DFT results

Gd<sub>3</sub>CuO<sub>6</sub> (P-1), Cu–Gd exchange defect, charge: 0 by r²SCAN (remark: ends as another defect, in which an exchanged atom lies far from the site that it was given) -> E<sub>f</sub> (close antisite pair) 0.99 eV
β-silicon nitride, migration of the Fe interstitial, +1 charge state, unpaired electrons: 3 by r²SCAN (remark: this method missed its lab check) -> activation energy for migration along [0 0 1] 0.54 eV
Zr<sub>2</sub>Ag(0 0 1) surface (I4/mmm), Zr-terminated, with Zr beneath by r²SCAN -> work function φ 3.8 eV
Li<sub>6</sub>Ho(BO<sub>3</sub>)<sub>3</sub> (P2<sub>1</sub>/c), Si replacing B, site multiplicity 4, Wyckoff letter e, coordinates 0.06 0.62 0.69 by r2SCAN with HSE06 band edges (remark: 4f levels left out) -> (1+/1-) transition level above the valence band 4.52 eV, (1+/1-) transition level below the conduction band 2.07 eV
SiSe2 (P21/c), Se vacancy, site 4e at 0.16 0.03 0.2 by r2SCAN+rVV10 with HSE06 band edges (remark: further charges may be stable) -> (2+/0) transition level above the valence band 0.24 eV, (2+/0) transition level below the conduction band 2.85 eV
Pb(OH)Cl (C2/m), self-trapped hole by r2SCAN+rVV10 -> polaron stabilization energy 0.28 eV, energy level above the valence band maximum 1.07 eV, lattice distortion energy 0.79 eV, hopping barrier 0.12 eV
Ba<sub>2</sub>CaTe<sub>3</sub> (P-3m1), interstitial Ba by r2SCAN+rVV10 with HSE06 band edges -> number of unpaired electrons (q = +2) 0.00, number of unpaired electrons (q = +1) 1
SrSc<sub>2</sub>S<sub>4</sub> (Pnma), Mn replacing Sc, crystallographic site 4c, frac. coords. [0.08, 0.25, 0.9] by r2SCAN with HSE06 band edges -> zero-phonon line energy E<sub>ZPL</sub> for capture of an electron by the defect with charge 0 1.27 eV, relaxation energy for electron capture in charge state 0 0.56 eV, mean phonon energy ħω for electron capture at q = 0 34 meV, Huang–Rhys factor (lower bound) for electron capture in the 0 charge state 16.5, classical activation energy for non-radiative electron capture by a centre of charge 0 0.23 eV, PL peak position for radiative electron capture by the 0 charge state 0.71 eV
Mg<sub>4</sub>ZnO<sub>5</sub>(3 1 -2) surface (C2/m), Mg<sub>4</sub>ZnO<sub>5</sub>-terminated, with Mg<sub>4</sub>ZnO<sub>5</sub> beneath by r²SCAN -> specific surface energy 1.0 J/m²
Sr<sub>4</sub>MoO<sub>6</sub>(0 0 1) surface (C2/c), Sr-terminated, with 2 O beneath and, on the other side, O-terminated, with 2 Sr beneath by r2SCAN+U -> average surface energy 1.05 J/m², unoccupied surface-state position below the conduction band edge 0.12 eV, tensile surface stress averaged over both faces and all in-plane directions 0.4 N/m
zinc orthoarsenate (P2<sub>1</sub>/c), Zn-on-As antisite by r2SCAN with HSE06 band edges -> number of unpaired electrons (q = +2) 3, number of unpaired electrons (q = +1) 0.00, number of unpaired electrons (q = 0) 1, number of unpaired electrons (q = -1) 2, number of unpaired electrons (q = -2) 1, number of unpaired electrons (q = -3) 0.00
AlB2-type holmium diboride(10-11) surface, B-terminated, with Ho beneath by r²SCAN -> specific surface energy 1.9 J/m²
gallium(III) nitride, defect pair of In replacing Ga and a vacancy on the Ga sublattice by HSE06 (remark: In_Ga–v_Ga can rearrange into a lower defect; shallow levels aren't counted) -> most negative stable charge state -3 e
silicon, defect pair of a substitutional S atom and a Ni interstitial defect by r²SCAN -> E<sub>bind</sub> for S<sub>Si</sub><sup>••</sup> + Ni<sub>i</sub><sup>×</sup> ⇌ (S<sub>Si</sub>–Ni<sub>i</sub>)<sup>••</sup> (positive if bound) 0.12 eV, E<sub>bind</sub> for S<sub>Si</sub><sup>•</sup> + Ni<sub>i</sub><sup>×</sup> ⇌ (S<sub>Si</sub>–Ni<sub>i</sub>)<sup>•</sup> (positive if bound) 0.17 eV, E<sub>bind</sub> for S<sub>Si</sub><sup>×</sup> + Ni<sub>i</sub><sup>×</sup> ⇌ (S<sub>Si</sub>–Ni<sub>i</sub>)<sup>×</sup> (positive if bound) 0.44 eV
sapphire (aluminum oxide), defect pair of F replacing O and Zr replacing Al by r²SCAN -> E<sub>bind</sub> for F<sub>O</sub><sup>•</sup> + Zr<sub>Al</sub><sup>•</sup> ⇌ (F<sub>O</sub>–Zr<sub>Al</sub>)<sup>••</sup> (positive if bound) -0.48 eV, E<sub>bind</sub> for F<sub>O</sub><sup>•</sup> + Zr<sub>Al</sub><sup>×</sup> ⇌ (F<sub>O</sub>–Zr<sub>Al</sub>)<sup>•</sup> (positive if bound) 0.23 eV, E<sub>bind</sub> for F<sub>O</sub><sup>•</sup> + Zr<sub>Al</sub>′ ⇌ (F<sub>O</sub>–Zr<sub>Al</sub>)<sup>×</sup> (positive if bound) 1.11 eV, E<sub>bind</sub> for F<sub>O</sub>′ + Zr<sub>Al</sub><sup>×</sup> ⇌ (F<sub>O</sub>–Zr<sub>Al</sub>)′ (positive if bound) 2.27 eV, E<sub>bind</sub> for F<sub>O</sub>′ + Zr<sub>Al</sub>′ ⇌ (F<sub>O</sub>–Zr<sub>Al</sub>)′′ (positive if bound) 2.48 eV
Mo<sub>3</sub>Al<sub>8</sub>(3 1 -2) surface (C2/m), Mo<sub>3</sub>Al<sub>8</sub>-terminated, with Mo<sub>3</sub>Al<sub>8</sub> beneath by r²SCAN -> outward shift δz of outer Mo atoms with respect to mid-slab -0.14 angstrom
Ca0.125Y0.875VO3 (Pnma), random alloy by HSE06 -> calculated electronic band gap 1.4 eV
lithium gallium oxide(1 1 0) surface (Pna2<sub>1</sub>), LiO-terminated, with Li beneath, from the bulk band edges by HSE06 -> ionization potential (IP) 8.0 eV
YMgInS<sub>4</sub> (Imma), Li replacing Mg by r2SCAN with HSE06 band edges -> 300 K emission peak width (FWHM) for capture of a CBM electron by the 0 charge state 0.45 eV
TlPrMo2O8 (P4/nnc), (112) surface, ending in O over O by r²SCAN -> outward shift δz of outer O atoms with respect to mid-slab -0.65 angstrom
La<sub>2</sub>NiSb(1 0 0) surface (Pnma), Ni-terminated, with La beneath by r2SCAN+rVV10 -> work function φ 2.4 eV
aluminum nitride, defect pair of O replacing N and a vacancy on the Al sublattice by HSE06 (remark: v_Al can rearrange into a lower defect) -> E<sub>bind</sub> for O<sub>N</sub><sup>•</sup> + V<sub>Al</sub><sup>×</sup> ⇌ (O<sub>N</sub>–V<sub>Al</sub>)<sup>•</sup> (positive if bound) 1.31 eV, E<sub>bind</sub> for O<sub>N</sub><sup>•</sup> + V<sub>Al</sub>′ ⇌ (O<sub>N</sub>–V<sub>Al</sub>)<sup>×</sup> (positive if bound) 2.15 eV, E<sub>bind</sub> for O<sub>N</sub><sup>•</sup> + V<sub>Al</sub>′′ ⇌ (O<sub>N</sub>–V<sub>Al</sub>)′ (positive if bound) 2.60 eV, E<sub>bind</sub> for O<sub>N</sub><sup>•</sup> + V<sub>Al</sub>′′′ ⇌ (O<sub>N</sub>–V<sub>Al</sub>)′′ (positive if bound) 3.03 eV
Sr14Al8Ge3 (R-3), (10-11) surface, ending in half a plane of Sr over Al, from the bulk band edges by r²SCAN -> ionization potential (IP) 3.0 eV
monoclinic hafnia, defect pair of S replacing O and a vacancy on the O sublattice by HSE06 (remark: S_O–v_O(+8) is lower with its parts further apart; S_O–v_O(+8) has rearranged away from the named sites; S_O–v_O(+8) may not be converged; the host may rearrange around S_O–v_O(+8); a level of S_O–v_O may be missing) -> magnetic moment (q = +8) 0 μ_B